With r²SCAN+rVV10, we obtain for a free-standing ZrO<sub>2</sub> slab (parent phase: non-polar orthorhombic Pbcn, orientation: (010), cation layers: 6) (indexed on a 5.0 × 5.6 × 5.2 Å cell, with 2 H2O taken up on each face per 26 Å² cell) (remark: not checked against measurements; the Pbcn crystal isn't quite a minimum; it may have no barrier to the lower form; only metastable) a cation Bader charge averaged over cation layer 1 on both sides (layer 1 = outermost) of 2.69 e, a cation Bader charge averaged over cation layer 2 on both sides (layer 1 = outermost) of 2.69 e and a cation Bader charge averaged over cation layer 3 on both sides (layer 1 = outermost) of 2.69 e.